Simulation summary

| compound | system | functional | remark | transition-state destabilisation relative to the clean surface, both energies referenced to the gas (positive = less stable) [eV] |
|---|---|---|---|---|
| dissociation of adsorbed SiH4 into adsorbed SiH3 and H on F-precovered Mo(321) (10.8 F atoms per nm²) | 1.11 nm² surface supercell | r2SCAN+rVV10//rev-vdW-DF2 | the same calculation in rev-vdW-DF2 missed its lab check on clean surfaces' barriers; the saddle has no imaginary mode on a rigid slab; the layer rearranges into a higher form than its reference, and a lower one may exist; the clean surface's value is doubtful | 1.78 |
| NH3* → NH2* + H* on Rh(111) at an hfac precoverage of 1.3 nm⁻² | 1.57 nm² cell, hfac: hexafluoroacetylacetonate | RPBE//rev-vdW-DF2 | the clean surface's cell may differ in width | -0.21 |